Simulation summary

monoclinic ZrO2 in P21/c, Cd on Zr's site, charge -2, atom: Zr with 7 O at 1.96 to 2.31 Å, 3.9 Å from the defect by PBEsol ΔSCF on r²SCAN geometries (remark: such values missed their lab check, which had only other elements) → Zr 3d core-level shift (CLS) referenced to the ideal bulk crystal -0.52 eV
orthorhombic Hf0.5Zr0.5O2(100) on amorphous SiO2, Zr atom (bonded to 6 O at 2.00 to 2.73 Å; 1.8 Å from the defect's centre; 1.3 Å into the orthorhombic Hf0.5Zr0.5O2 from the interface) at an O vacancy (charge 0; 0.4 Å into the orthorhombic Hf0.5Zr0.5O2 from the interface) in a stack by PBEsol ΔSCF on HSE06 geometries (remark: atoms' shifts narrowly missed their lab check; one small model of the interface; the alloy is an ordered stand-in) → Zr 3d CLS vs. the same atom with the defect absent -0.91 eV, initial-state contribution to the Zr 3d core-level shift relative to the same atom without the defect -0.24 eV, final-state contribution to the Zr 3d core-level shift relative to the same atom without the defect -0.67 eV